According to ωB97M-V/SMD//B3LYP-D4, the aqueous cleavage of the Si-C bond of Si(OH)3-C6H5 (a cluster model of a low-k film, as made or after a plasma) by water (direct pathway with no adduct intermediate, in pure water, 3 extra water molecules treated explicitly) (remark: this method missed its lab check) has a largest free energy barrier at 25 °C measured from the reactants or any preceding minimum of 165.6 kJ/mol and a log₁₀(k_TST/s⁻¹) per bond (pure H₂O, 25 °C) of -16.2.

At the PBEsol at r²SCAN's lattice level, a pair made of a substitutional N impurity at the O site and a substitutional N impurity at the O site (N_O–N_O) in cubic yttrium oxide (C1 geometry, q = +3) shows a N–N bond length at the defect of 1.186 Å.

According to binary-encounter-Bethe (BEB) theory on G0W0 levels//ωB97X-D3(BJ), gaseous MoO2Cl(OiPr) (name: chloro(isopropoxo)dioxomolybdenum) (remark: not checked against measurements) has a k_ion (Maxwellian electrons, kBT = 2 eV) of 2.4e-16 m³/s, a k_ion (Maxwellian electrons, kBT = 3 eV) of 2.6e-15 m³/s, a k_ion (Maxwellian electrons, kBT = 5 eV) of 2.1e-14 m³/s and a k_ion (Maxwellian electrons, kBT = 10 eV) of 1.2e-13 m³/s.

According to G0W0@ωB97X-D3(BJ)//ωB97X-D3(BJ), gaseous FeCp(CO)2 (name: dicarbonyl(cyclopentadienyl)iron) (remark: not checked against measurements) has an IE of occupied level 1, numbered from the top with degenerate levels merged of 7.5 eV, an IE of occupied level 2, numbered from the top with degenerate levels merged of 7.5 eV, an IE of occupied level 3, numbered from the top with degenerate levels merged of 7.7 eV, an IE of occupied level 4, numbered from the top with degenerate levels merged of 8.3 eV, an IE of occupied level 5, numbered from the top with degenerate levels merged of 8.4 eV and an IE of occupied level 6, numbered from the top with degenerate levels merged of 9.0 eV.